Calculated properties

With r²SCAN, we obtain for SbGaAs₂ (P4̄m2) a volume of 28 Å^3/atom.
With HSE, we obtain for a 2D sheet of ordered Hf₀.₅Zr₀.₂₅Ti₀.₂₅NBr (both in-plane lattice constants changed by +2.25%) a calculated Eg^dir of 2.344 eV.
With GGA-PBEsol, we obtain for SrCaRu2O6 (I-42m) (-1.5% uniaxial strain along [110]) a length of lattice vector a of 5.385 Å, a lattice parameter c of 7.906 Å, a D_calc of 6.169 g/cm^3, a ⟨dNN⟩ of 2.058 Å, a shortest center-to-vertex distance in the O coordination polyhedron of 1.950 Å and a largest O–ligand distance in the first coordination shell of 1.977 Å.
Calculations on ordered Sn₀.₁₂₅Si₀.₈₇₅C (P3m1) (uniaxial strain ε = -3% along [0001]) with HSE06@PBE yield a calculated Eg^dir of 3.705 eV.
In experiments on unstrained SiC (3C, F-43m), the electron mass is 0.32 m_e (conductivity). With PW91, we obtain for 3C-silicon carbide (F4̄3m) (uniaxial strain ε = -0.75% along [110]) an average electron effective mass of 0.29 m0.
Calculations on TaPbS2 (P63/mmc) (-2.4% biaxial strain in the (0001) plane) with PET-MAD-S 1.6 (machine-learned potential) yield a strain energy of 15.17 meV per atom and an average of the two in-plane principal stresses (tension taken as positive) of -4.768 GPa.
Calculations on RbNa₂CrO₃ (Pnma) with PBE+U yield a volume of 16 Å^3/atom.
Calculations on Te (P4/mmm) with revPBE+SOC yield an average DOS within approximately ±0.4 eV of the Fermi level of 0.589 states/eV per atom.
With GGA-PBEsol, we obtain for Nb4C3Si (P63/mmc) (-3% uniaxial strain along [0001], other dimensions held) (remark: doubtful) an average DOS within approximately ±0.4 eV of the Fermi level of 0.362 states/eV per atom and a strain energy of 13.67 meV per atom.
With GGA-PBEsol, we obtain for Ba₃Ti₂SnO₉ (Pmm2) (uniaxial strain ε = +4.5% along [010]) a volume of 13 Å^3/atom.
With MS2, we obtain for a sheet of C (remark: doubtful) a vacuum work function of 4.0 eV.
With LDA, we obtain for CuHg₃ (P6₃/mmc) a calculated E_gap of 0.0 eV.